First-principles data

## V2WRh in No. 123, (110) surface plane, 8.6 Å film
HISS+SOC results
remark: doubtful: it includes the strain energy of another functional's geometry
surface energy σ: 2.77 J/m²

## ordered InP0.75As0.25 in No. 160, (11-20) surface plane, 4.2 Å film
PBEsol+D3(BJ) results
remark: doubtful: it includes the strain energy of another functional's geometry
surface energy σ: 0.76 J/m²

## CaLa4Au5 in No. 123, (110) surface plane, 10.4 Å film
PET-OMAD-S (machine-learned potential) results
surface energy σ: 0.67 J/m²

## La2Cu2Ga in P4/mbm, (101) surface, 3.5 Å film
DFT-PBEsol results
surface energy σ: 1.12 J/m²

## ScNbO4 in C2/c, (010) surface, 15.7 Å film
r2SCAN+D3(BJ)-ATM results
remark: doubtful: the cells may differ in a second way, such as a distortion that only some of them made, so their differences needn't come from the stated change
surface energy σ: 1.36 J/m²

## Ti4Nb3 in No. 139, (110) surface plane, 9.2 Å film
HISS results
remark: doubtful: it includes the strain energy of another functional's geometry
surface energy σ: 2.09 J/m²

## NaCd4P3 in No. 166, (11-20) surface plane, 8.6 Å film
hybrid DFT (HSE06) results
surface energy σ: 0.56 J/m²

## Li2CdSiS4 in No. 82, (100) surface plane, 5.6 Å film
DFT-PBEsol results
surface energy σ: 0.47 J/m²

## Ca3TaN3 in No. 63, (001) surface plane, 10.2 Å film
BLYP results
remark: doubtful: it includes the strain energy of another functional's geometry
surface energy σ: 0.72 J/m²

## Mg6SSe5 in C2/m, (010) surface, 11.5 Å film
optB86b-vdW results
remark: doubtful: it includes the strain energy of another functional's geometry
surface energy σ: 0.89 J/m²

## Ag2SnTe3 in No. 36, (100) surface plane, 6.7 Å film
HISS results
remark: doubtful: it includes the strain energy of another functional's geometry
surface energy σ: 0.15 J/m²

## Ba8Pt3Pd2 in No. 12, (110) surface plane, 7.6 Å film
PET-OMAD-S (machine-learned potential) results
surface energy σ: 0.33 J/m²